First-principles data

Calculations on titanium platinum silicide (TiPtSi) (F-43m) (at 6 gigapascals) with HSE06 yield a calculated band gap of 1.7 eV.
With r2SCAN, we obtain for Ca4AuZn (P4/mmm) a resistivity from phonons at 300 K (in the basal plane) of 20.94 μΩ cm, a resistivity from phonons at 300 K (along c) of 15.81 μΩ cm, an electron-phonon coupling constant λ of 0.297 and an electrons' mean free path at 300 K of 9.657 nm.
Calculations on ZnLaPtAu intermetallic (R3m) with PBEsol yield a resistivity at 300 K of 16 μΩ cm.
With r2SCAN0, we obtain for Ga6SbAs5 (Cm) a calculated smallest direct gap of 1.838 eV.
Calculations on strontium calcium titanium oxide (SrCaTi2O6) (Imm2) with HISS yield a calculated band gap of 4.4 eV.
With r2SCAN, we obtain for ScMnAsO (P4/nmm) (ε_biax = +0.5% in the (001) plane) a strain normal to the (001) plane of -0.459 %.
Calculations on CoMo3 intermetallic (Immm) with SevenNet-l3i5 (machine-learned potential) yield a volume of 15 Å³/atom.
With PBEsol, we obtain for LiLuNiSn intermetallic (F-43m) a bulk modulus of 95 GPa.
Calculations on Mo2BSn (P63/mmc) with HSE06 yield a calculated band gap of 0.0 eV.
Calculations on calcium indium germanide (Ca3In2Ge) (Cmmm) with HSE06 yield a lowest optical phonon at the zone centre (negative if imaginary) of 58.12 cm⁻¹.
With MS0, we obtain for Ba2PbSrO4 (Cmmm) a volume of 19 Å³/atom.
With r2SCAN, we obtain for LiAgSc2Se3Te (P1) a lowest optical phonon at the zone centre (negative if imaginary) of 38.74 cm⁻¹, a mean electronic relative permittivity of 5.833 and a long-wavelength refractive index (mean over directions) of 2.415.
With r2SCAN, we obtain for lead zinc tin telluride (Pb2ZnSnTe4) (R-3m) (lattice parameters set to Pb2CdSnTe4 values) a lowest optical phonon at the zone centre (negative if imaginary) of -55.57 cm⁻¹.
With MS1, we obtain for C3Si4Ge7 (R3m) a density of states within about 0.4 eV of the Fermi level of 0.050 states/eV per atom.
Calculations on Hf4BN3 (Pm-3m) with PET-OMAD-S (machine-learned potential) yield a volume of 12 Å³/atom.
With PBEsol, we obtain for francium manganese chloride (FrMnCl3) (P63/mmc) (remark: not the ground state) an electron effective mass of 1.59 m_e.
With r2SCAN, we obtain for Ga5As4Sb (R3m) a lowest optical phonon at the zone centre (negative if imaginary) of 40.48 cm⁻¹.
Calculations on IrPtO4 (Cmmm) with LDA+SOC yield a density of states within about 0.4 eV of the Fermi level of 0.499 states/eV per atom.
Calculations on AlSeCl7 (P1) (at 8 GPa) with HSE06+D3(BJ) yield a calculated band gap of 3.9 eV.
With r2SCAN+rVV10, we obtain for Ge5Si3 (Pm) (ε_biax = +2.4% in the (001) plane) an energy relative to the unstrained cell of 14.79 meV/atom and a mean in-plane stress, positive in tension of 4.405 GPa.
With r2SCAN, we obtain for cadmium mercury telluride (Cd2Hg3Te5) (R3m) a formation energy of -0.3 eV/atom.
Calculations on K2Na2OSe (P4mm) with r2SCAN (remark: without LO-TO splitting) yield a highest zone-center phonon of 263 cm-1.
Calculations on YSc2Rh3Ni6 intermetallic (C2/m) with PBEsol+SOC yield a density of states within about 0.4 eV of the Fermi level of 1.129 states/eV per atom, a largest spin moment on one atom of 0.354 μB and a largest orbital moment on one atom, in size of 0.025 μB.
Calculations on Ba3OS2 (P-3m1) (ε_[1-100] = +0.8%, uniaxial) with B1WC yield a calculated smallest direct gap of 3.170 eV.
Calculations on CsRb2AsF6 (R3) with mBEEF yield a formation energy of -2.7 eV/atom.
With r2SCAN, we obtain for scandium indium gallium nitride (Sc5InGaN7) (R3m) a volume of 11 Å³/atom.
Calculations on PdAl intermetallic (Pmmn) with r2SCAN yield a density of states within about 0.2 eV of the Fermi level of 0.425 states/eV per atom and a mean Fermi velocity of 7.158 10⁵ m/s.
With PBEsol, we obtain for CuGaSi2O6 (R32) a formation energy of -1.9 eV/atom.
Calculations on strontium zirconium lead oxide (Sr4ZrPb3O12) (P-1) (ε_biax = -1.6% in the (010) plane) with r2SCAN+SOC yield a volume of 14 Å³/atom.
Calculations on ZnHf2In3 intermetallic (P2/m) with optPBE-vdW yield a density of states within about 0.4 eV of the Fermi level of 0.417 states/eV per atom.
Calculations on calcium sulfide (CaS2) (Immm) with PBEsol yield a lowest optical phonon at the zone centre (negative if imaginary) of 124.9 cm⁻¹.
With HSE06, we obtain for CrB-type VB (ε_[010] = -0.8%, uniaxial) a density of states within about 0.2 eV of the Fermi level of 0.207 states/eV per atom, a mean Fermi velocity of 4.788 10⁵ m/s, an energy relative to the unstrained cell of 1.222 meV/atom and a uniaxial stress, positive in tension of -5.728 GPa.